DFT results

According to DFT (PBEsol), neutral antisite Sn on the Rh sublattice (Sn_{Rh}) in IrLaPRhSn (space group No. 129) (vs. pure elements, 30 atoms/cell) has an E_form of 2.53 eV.